{"compound": "Nb2O9Pb3Zr", "space_group": "Cmmm, no. 65", "system": "+2.4% (001) biaxial strain", "method": "PET-OMat-S (machine-learned potential)", "atomic volume [Å3/atom]": 14.6}